Simulation summary

Nb2CoIr in Pmn21 / DFT (r2SCAN) (remark: doubtful: the cell and its end members may not have kept one structure) / energy of mixing ΔE<sub>mix</sub> (reference states: NbCo and NbIr, both in space group Pnma) 16.21 meV per atom